Calculated properties

| Crystal | Space group | System | Functional | Total magnetization of the cell [Bohr magnetons] | max. atomic spin moment m_s [Bohr magnetons] |
|---|---|---|---|---|---|
| trigonal C₆FeMn₂N₆ | P3̄1m | neutral manganese vacancy defect (VMn), 30-atom cell | SCAN+rVV10 | 3 | 4.427 |